{"formula": "fluorinated monoclinic HfO2(-111), with 18.3 F per nm²", "case": "recoil ejection of HfF from the surface, kick along the outward normal to the group HfF as a whole with ligands that it shared with its neighbours, which has 3 Hf-O, 3 Hf-F and 1 F-Hf bonds to the surface and whose Hf lies 2.23 Å below the highest atom, 1.31 nm² cell at 0 K, one trajectory after a recoil of 22.28 eV", "xc": "r²SCAN molecular dynamics", "HfF2O desorption angle, measured from the normal as it comes clear [°]": 18, "lateral center-of-mass kinetic energy of HfF2O upon detachment from the surface [eV]": 0.40, "kinetic energy of HfF2O in its center-of-mass frame as it clears the surface [eV]": 1.23, "kinetic energy of the substrate when the HfF2O group clears the surface [eV]": 5.12, "maximum atomic displacement in the slab as the HfF2O clears the surface [Å]": 2.39}